{"compound": "free pair of neutral aluminum and iron atoms", "system": "lowest electronic state found, relative to the separate atoms", "method": "scalar-relativistic Hartree-Fock", "remark": "not checked against measurements", "two-body interaction energy at 1.6 Å separation [eV]": 6.993, "two-body interaction energy at 1.8 Å separation [eV]": 3.618, "two-body interaction energy at 2 Å separation [eV]": 2.001, "two-body interaction energy at 2.2 Å separation [eV]": 0.891}
{"compound": "intermetallic IrAl", "space_group": "#221", "system": "free-standing [100] NW (diameter 1.85 nm), 60 atoms per repeat, as Al30Ir30", "method": "RPBE on rescaled r2SCAN geometries", "Fermi-level DOS per atom [states/(eV atom)]": 0.359}
{"compound": "reaction Co(EtCp)* → Co* + (EtCp)* on Si-terminated CoSi2(111)", "method": "harmonic transition-state theory on r2SCAN+rVV10//rev-vdW-DF2", "remark": "the same calculation in rev-vdW-DF2 missed its lab check on barriers; no saddle was found on the path", "decadic logarithm of the forward rate coefficient in s⁻¹ at 200 °C": -2.0, "decadic logarithm of the forward rate coefficient in s⁻¹ at 300 °C": 0.8, "decadic logarithm of the forward rate coefficient in s⁻¹ at 400 °C": 2.8, "base-10 logarithm of the per-site reverse rate constant in s⁻¹ at 300 °C and unit coverages": 8.1}
{"compound": "Rh(CH2CHCHCH)Cp adsorbed on Rh(111)", "method": "rev-vdW-DF2", "Bader charge on the adsorbate (net) [e]": 0.01, "Δφ on adsorption at 1.57 nm² per adsorbate [eV]": -1.02, "ω_max of the adsorbate (harmonic) [cm-1]": 3153}
{"compound": "Ti(NMe2)4 adsorbed on bare AlN(10-10)", "system": "coverage 0.59 per nm², intact", "method": "r2SCAN+rVV10", "remark": "not checked against measurements; partly dissociated, with a bond stretched by over 18%", "ΔE_ads (negative means binding) [eV]": -4.73}
{"compound": "α-quartz SiO2(0001) with a surface concentration of geminal silanols of 9.7 × 10¹⁴ cm⁻²", "system": "ordered monolayer of the silanetriol C12H25F3O3Si (O-H* + R-Si(OH)3 → O-Si(OH)2R* + H2O, R = 12,12,12-trifluorododecyl)", "method": "BEEF-vdW on rev-vdW-DF2 geometries", "remark": "this kind of calculation missed its lab check; the silanes aren't cross-linked; at one density or more, includes a rearrangement of the surface", "preferred areal density based on per-molecule energy (3.25 versus 4.87) [molecules/nm²]": 3.25}
{"compound": "gas-phase reaction SnCl3(hfac) → SnCl3 + hfac", "system": "hfac: hexafluoroacetylacetonato", "method": "ωB97M(2)//PBE0-D3(BJ)", "remark": "not checked against measurements", "bond dissociation enthalpy, ΔH_298 [kJ/mol]": 305.7}
{"compound": "amorphous InGaZnO4 (cooled at 270 K/ps)", "system": "H atom (neighbours Ga at 1.61 Å (which has 3 O), Ga at 1.75 Å (4 O); nearest O at 2.67 and 2.72 Å) at an O vacancy holding one H (charge +1; as H on metal; the missing O was bonded to 1 In and 2 Ga; nearest metals Ga at 1.8 Å, Ga at 2.0 Å, In at 2.5 Å, In at 3.2 Å and Zn at 3.2 Å)", "method": "r²SCAN", "remark": "such values missed their lab check, which had only other elements; a learned potential made the glass; includes a lasting rearrangement of the glass", "²H NMR quadrupolar coupling parameter C_Q [MHz]": 0.087, "asymmetry parameter of the nuclear quadrupole interaction": 0.30}
{"compound": "stepped H-covered Si(001)-(2×1) with SB steps of the nonrebonded type", "system": "reaction H* + H* → H2(g) (recombinative desorption) at two neighbouring atoms of a step's edge (Si-H and Ge-H), 4.73 nm² cell", "method": "r2SCAN+rVV10", "remark": "not checked against measurements; a state with two lone dangling bonds may have a lower, spin-polarized form", "reaction energy with products still adsorbed [eV]": 2.20}
{"compound": "O-transfer step from adsorbed CH2C(C)C(C)CH2O to the Ru(0001) surface, CH2C(C)C(C)CH2O* → CH2C(C)C(C)CH2* + O*", "method": "RPBE//rev-vdW-DF2", "forward activation barrier from the adsorbed reactant [eV]": 0.48}
{"compound": "amorphous In-Ga-Zn-O (In:Ga:Zn = 10:1:1)", "system": "O atom (bonded to 2 In and 1 Ga; 2.96 Å from the defect) at an O vacancy holding one H (charge -1; as H on metal; the missing O was bonded to 2 In and 1 Ga; nearest metals Ga at 2.0 Å, In at 2.7 Å, In at 3.0 Å, In at 3.1 Å and In at 3.4 Å)", "method": "r²SCAN", "remark": "such values missed their lab check; a learned potential made the glass; it may ionize in a larger cell; metals trap two of the electrons, and in HSE06 such forms are almost never as stable as charge +1; includes a lasting rearrangement of the glass", "¹⁷O quadrupolar coupling constant C_Q [MHz]": 4.99, "asymmetry parameter of the nuclear quadrupole interaction": 0.34}
{"compound": "SiF2 adsorbed on Ni-terminated δ-Ni2Si(100) (axes b < a < c)", "method": "optB88-vdW//rev-vdW-DF2", "remark": "the same calculation in rev-vdW-DF2 missed its lab check", "binding energy to the surface (negative if bound) [eV]": -2.18, "ΔE_f (vs. HF(g), SiH4(g), H2(g)) [eV]": -3.37}
{"compound": "amorphous HfO2 with 6.7×10¹⁴ OH/cm²", "system": "reaction O-H* + Hf(NMe2)4 → O-Hf(NMe2)3* + HNMe2 (Hf(NMe2)4 = tetrakis(dimethylamido)hafnium) at a full inhibitor layer of trimethoxy(propyl)silane (bound by Si(nPr)(OMe)3 + H* → SiC5H13O2* + CH4O; 2.5 per nm²), less one molecule per cell,, 1.19 nm² cell, gas at 10 Pa", "method": "transition-state theory on ωB97M-V//r2SCAN+rVV10", "remark": "not checked against measurements; from a constrained structure, not a true saddle; one patch of a glass that a learned potential made; the top may be a constrained point on the way into the layer; with estimated vibrations", "Arrhenius activation energy of the surface reaction starting from the adsorbed state at 250 °C [eV]": 0.71, "log10(k/s⁻¹) from the adsorbed state at 250 °C": 0.6, "log10 k_r (reverse reaction, k_r in s⁻¹) at 250 °C": 6.9, "log10 of the reaction probability at 250 °C": -9.4}
{"compound": "O-terminated TiN(111) (1 ML of O on the sites of the next N layer, with H on one third of the O atoms)", "system": "Cl atom (bonded to Mo, and to Ti of the surface; Cl-Mo 2.37 Å, Cl-surface Ti 2.55 Å) of intact adsorbed MoOCl4, coverage 1.08 per nm²", "method": "r2SCAN+rVV10", "remark": "an idealized termination; a bond of the surface opens", "height along the surface normal, measured from the adsorbate-free slab's topmost heavy atom [Å]": 2.6}
{"compound": "silylation channel of the gas-phase ZrF4 + Si2H6 reaction leading to Zr(SiH3)F3 + SiH3F", "method": "ωB97M-V//ωB97X-D3(BJ)", "remark": "not checked against measurements", "enthalpic barrier at 298 K from infinitely separated reactants along the singlet reaction path [kJ/mol]": 134.7}
{"compound": "borophosphosilicate glass (Si28B6P4O75, B:P:Si = 3:2:14)", "system": "one NO molecule, at one cell's bottleneck, in a ring of 5 Si, 1 B, 1 P and 7 O atoms, centred 1.95 Å from the nearest atom of the undisturbed glass, closest contact N to O 2.36 Å", "method": "r2SCAN on r2SCAN+rVV10 geometries", "remark": "not checked against measurements; the glass is a bond-switching model; the search can miss sites where the gas takes an electron or reacts", "activation energy for permeation, from the gas phase to the top of the easiest path through the glass [eV]": 0.74, "E_a for diffusion (highest transition state on the easiest route through the glass vs. the most stable site) [eV]": 0.84}